- monoclinic Ba2Na2SeTe2 (space group C2/m): PBEsol mean atomic volume 37 Å3/atom
- orthorhombic ordered TiCl1.5Br1.5 (space group Amm2), under biaxial strain of +3% in the (010) plane, other dimensions fixed: PBEsol+DMFT long-time d-shell moment in the paramagnet (maximum over sites) 0.656 μB, largest instantaneous d-shell magnetic moment 1.453 μB, quasiparticle mass enhancement 1.812
- orthorhombic Ge4H11NO2Te (space group Pmn21): r²SCAN+D3(BJ) heat of formation 0.0 eV/atom
- orthorhombic Ge2PbSSe2 (space group Imm2): LAK median optical transition energy 3.485 eV
- orthorhombic AlO (space group Imm2), under biaxial strain of -3% in the (010) plane, other dimensions fixed: PBE0 computed energy gap 3.7 eV
- monoclinic CdMg4S6Sn (space group P2/m): SCAN computed min. direct gap 2.339 eV
- orthorhombic GaInS3 (space group Cmc21), under uniaxial strain of +1% in the [001] direction: r²SCAN+D3(BJ) directionally averaged hole effective mass (harmonic mean) 0.804 m₀, total energy per atom referenced to zero strain 0.798 meV atom⁻¹, stress along the uniaxial loading direction (positive for tension) 1.200 GPa
- cubic Be4FePb (space group F-43m): AM05 Poisson's ratio ν_H in the Hill approximation 0.366, polycrystalline longitudinal sound velocity 4.821 km s⁻¹, S-wave velocity of the polycrystalline material 2.217 km s⁻¹, Debye temperature derived from elastic moduli 338.8 K